[r2SCAN meta-GGA] W substituting for Sc at the Σ5 (310)[001] symmetric tilt grain boundary in L12 Al3Sc, 0.95 solute atoms per nm² (remark: not checked against measurements): lowest segregation energy relative to the same kind of site in bulk Al3Sc (negative if bound) = -0.78 eV